First-principles data

1. Ga5N2As2Sb (R3m): HISS volume 18.6 Å³ per atom